When a Br atom occupying a Sb lattice site in GaSb is calculated with r2SCAN+rVV10, the Bader charge of the Br atom in charge state +2 is -0.58 e, the Bader charge of the Br atom in charge state +1 is -0.57 e and the Bader charge of the Br atom in charge state 0 is -0.57 e.

When a Ni atom occupying a Sn lattice site in rutile SnO<sub>2</sub> (P4<sub>2</sub>/mnm) (M<sub>tot</sub> = 3 μ_B at q = -1, M<sub>tot</sub> = 2 μ_B at q = -2) is calculated with hybrid DFT (HSE06) (remark: the spin is unsure; such energies were too low in their lab check), the vertical luminescence energy for conduction-band electron capture, initial defect charge -1 is 0.15 eV, the vertical defect-to-conduction-band transition energy, initial charge -2 is 1.60 eV, the vertical transition energy for radiative hole capture, initial charge state -2 is 1.27 eV and the vertical photoionization energy for hole emission from charge state -1 is 2.71 eV.

When L1₂ Al<sub>3</sub>Sc Σ3 (112)[1-10] symmetric tilt grain boundary with Ru replacing Sc (solute coverage of 0.61 nm⁻²) is calculated with r2SCAN + Landauer transport (remark: this method missed its lab check on pure metals' clean boundaries; may not be converged), the increase in resistance-area product over the clean boundary is 0.2 fΩ m², the specific resistance (resistance × area) is 1.98 fΩ m², the average probability of electron reflection is 52.7 % and the Landauer–Büttiker conductance per unit area is 0.2659 ×10¹⁵ S/m².

When the etch step (*O)3Si(NH2) + HF(g) + HF(g) → (*O)3SiF + HF(g) + NH3(g) (HF replacing NH2, with a second HF as the proton's relay) on α-cristobalite SiO<sub>2</sub>(101) with 4.9 NH<sub>2</sub> per nm² (A<sub>cell</sub> = 1.63 nm²) is calculated with rev-vdW-DF2//r2SCAN+rVV10 (remark: not checked against measurements; the surface is metastable, as it has a lower form), the E<sub>coads</sub> (both molecules before reaction, negative when bound) is -1.39 eV, the overall reaction energy (isolated reactants to isolated products) is -0.58 eV, the E(separated products) − E(separated reactants) at the best site found is -0.75 eV, the energy of reaction from infinitely separated reactants to surface-bound products prior to desorption is -1.40 eV and the energy required to desorb both gaseous products is 0.82 eV.

We ran LAK on r2SCAN geometries on an O atom (bonded to 1 In and 2 Zn at 1.88 to 2.07 Å) in amorphous In-Zn oxide (In:Zn = 1:2) (defect-free, quenched sample 6) (remark: such values missed their lab check; a learned potential made the glass) and found that its C_Q(¹⁷O) is 3.71 MHz.

When an O atom (of a hydroxyl; neighbours Zn at 1.99 Å (which has 4 O), Zn at 2.04 Å (4 O), Zn at 2.07 Å (5 O); H at 0.999 Å; 1.0 Å from the defect) at interstitial H (charge +1; as a hydroxyl; nearest metals Zn at 2.3 Å, Zn at 2.4 Å, Zn at 2.6 Å, Zn at 2.7 Å and Zn at 2.8 Å) in a-InZnO (In:Zn = 1:5) (broadening of 1 eV, energy axis shifted so the ZnO peak matches experiment) is calculated with LAK with a full core hole on r2SCAN geometries (remark: such values missed their lab check; a learned potential made the glass; includes a lasting rearrangement of the glass), the O K-edge onset energy (σ = 0.25 Mb) is 533.74 eV, the O K-edge XAS centroid (528–548 eV) is 540.05 eV, the X-ray absorption peak energy E<sub>p</sub> (O K edge, 1st of 4 peaks) is 535.9 eV, the energy of the 2nd of 4 peaks in the O K-edge XANES is 539.9 eV, the hν at O K-edge XAS peak 3 of 4 is 542.9 eV and the X-ray absorption peak energy E<sub>p</sub> (O K edge, 4th of 4 peaks) is 547.0 eV.

We ran PBEsol ΔSCF on HSE06 geometries on a Ga atom (bonded to 2 O at 1.83 to 1.92 Å and 2 As at 2.46 to 2.53 Å; bonded to the added O; 0.6 Å into the In0.5Ga0.5As from the interface) at a Ga dangling bond (backed by two As and one O) with added OH (charge 0; 0.2 Å into the amorphous Al2O3 from the interface) in a stack of Al<sub>2</sub>O<sub>3</sub> film on a cation-terminated (001) In<sub>0.5</sub>Ga<sub>0.5</sub>As substrate (remark: atoms' shifts narrowly missed their lab check; one small model of the interface; the alloy is an ordered stand-in) and found that its Ga 2p CLS vs. the mean BE in the defect-free In<sub>0.5</sub>Ga<sub>0.5</sub>As interior is -0.03 eV, its initial-state (IS) core-level shift ΔE<sub>IS</sub> of Ga 2p, with the mean binding energy inside the defect-free In<sub>0.5</sub>Ga<sub>0.5</sub>As taken as zero is -0.65 eV and its Ga 2p core-level shift due to final-state screening, measured from the interior average of the In<sub>0.5</sub>Ga<sub>0.5</sub>As with the defect absent is 0.62 eV.

When a Zn atom (bonded to 4 O; 3.20 Å from the defect) at interstitial H (charge +1; as a hydroxyl; nearest metals Zn at 2.5 Å, In at 2.6 Å, In at 2.7 Å, In at 3.1 Å and Zn at 3.1 Å) in a-InZnO (In:Zn = 2:1) is calculated with DFT (r2SCAN) (remark: such values missed their lab check; a learned potential made the glass; includes a lasting rearrangement of the glass), the C_Q(⁶⁷Zn) is -22.5 MHz and the EFG asymmetry parameter η is 0.87.

We ran r2SCAN+rVV10//rev-vdW-DF2 on the reaction AlH3(N(CH3)3)* → AlH2(N(CH3)3)* + H* on Al/Ni-terminated NiAl(110) precovered with 3.0 (EtCp) per nm² (slab cell with a surface area of 1.64 nm²) (remark: the same calculation in rev-vdW-DF2 missed its lab check on clean surfaces' barriers; any barrier to entering the layer is left out) and found that its energy of the activated complex relative to the reactant in the gas phase is -1.25 eV.

When gaseous MoI3 (name: molybdenum triiodide) is calculated with G0W0@ωB97X-D3(BJ)//ωB97X-D3(BJ) (remark: not checked against measurements), the vertical ionization energy from occupied level 7 (counted from the HOMO, degenerate levels as one) is 11.3 eV, the vertical ionization energy from occupied level 8 (counted from the HOMO, degenerate levels as one) is 11.3 eV, the vertical ionization energy from occupied level 9 (counted from the HOMO, degenerate levels as one) is 11.8 eV, the vertical ionization energy from occupied level 10 (counted from the HOMO, degenerate levels as one) is 11.9 eV, the vertical ionization energy from occupied level 11 (counted from the HOMO, degenerate levels as one) is 12.2 eV and the vertical ionization energy from occupied level 12 (counted from the HOMO, degenerate levels as one) is 21.1 eV.

We ran r2SCAN+rVV10 on the reaction O-Al(iBu)2* + H2O → O-Al(iBu)(OH)* + isobutane (co-reactant's ligand exchange; following O-H* + Al(iBu)3 → O-Al(iBu)2* + isobutane; the grafted Al is bonded to one O and one OH of the surface) on hydroxylated α-Al<sub>2</sub>O<sub>3</sub>(0001), with 15.3 bridging OH per nm² (A<sub>cell</sub> = 1.37 nm²) and found that its position of the slab's highest filled level on the vacuum scale following the reaction and release of any volatile product is -5.54 eV, its slab LUMO energy relative to vacuum after the reaction step (any gaseous product removed) is -0.91 eV and its change in outward dipole moment per cell from the pre-reaction to the post-reaction surface (any gaseous product removed) is 0.22 e Å.

We ran LDA on rescaled PBEsol geometries on the open ledge with line direction [1-100] on the (0001)-oriented surface of Co (P6<sub>3</sub>/mmc) (no reconstruction, monolayer-high) (remark: the same calculation in r2SCAN+rVV10 missed its lab check) and found that its ratio of this step's energy per length to that of the close-packed steps (A and B in turn) is 1.11 and its line energy of an isolated step (extrapolated from terraces 2.5 to 6.1 Å wide) is 228.4 meV/Å.